DFT results

cubic BiAu [Fm-3m] by r2SCAN+rVV10 → shortest Au–Bi bond length 2.92 Å
tetragonal PdZrAs2 [P4/nmm] by r2SCAN meta-GGA → maximum ρλ over the transport axes 31.0 ×10⁻¹⁶ Ω m²